Simulation summary

## Mg3PI3 (space group Pm, No. 6)
PBEsol results
total (electronic + ionic) dielectric constant: 7.2

## Cd6S5Se (space group P3m1, No. 156)
HSE06 results
effective mass of electrons: 0.16 m0

## SrLaAuSTe2 (space group Cmcm, No. 63), under biaxial strain of +0.8% in the (001) plane
HISS results
computed E_g: 1.71 eV

## Pb2Zn5S5Te2 (space group R3m, No. 160)
vdW-DF2 results
formation energy per atom: -0.65 eV per atom

## B3P2Sb (space group Imm2, No. 44)
r²SCAN results
computed direct gap E_g,dir: 0.983 eV

## ZnHgSe2 (zinc mercury selenide) (space group P3m1, No. 156), fixed CdHgSe2 cell
HSE06 results
computed direct gap E_g,dir: 0.429 eV

## Au2CdSiS3Te (space group Cm, No. 8)
PBEsol results
remark: doubtful: it relaxed to a cell whose proportions differ from the given one's by over 8%
atomic volume: 22.7 Å^3/atom

## Rb2ThAu2Se4 (rubidium thorium gold selenide) (space group C2/m, No. 12)
r2SCAN+SOC results
remark: doubtful: it includes the strain energy of another functional's geometry
formation energy per atom: -1.21 eV per atom